DFT results

crystal, case, method, Br-Zr bond distance [angstrom], d(Br–Cu_surf) [angstrom], height h above the top non-H atom of the adsorbate-free slab [angstrom]
bare Cu(111) surface, "Br atom (bonded to Zr, and to 2 Cu of the surface; one of 2 alike) of intact adsorbed ZrBr4, adsorbate coverage of 1.14 per nm²", r2SCAN+rVV10, 2.66, 2.79, 2.5